Computed values

r2SCAN+rVV10 gives Mo_As in monoclinic arsenic(III) selenide in P2₁/c, monoclinic (4e Wyckoff site, 3 Se neighbours, mean distance 2.43 Å) a dNN(Mo–Se) at q = +2 of 2.29 Å, an off-center displacement of Mo (charge state +2) of 0.80 Å, a dNN(Mo–Se) at q = +1 of 2.39 Å, an off-center displacement of Mo (charge state +1) of 0.48 Å, a dNN(Mo–Se) at q = 0 of 2.47 Å and an off-center displacement of Mo (charge state 0) of 0.50 Å.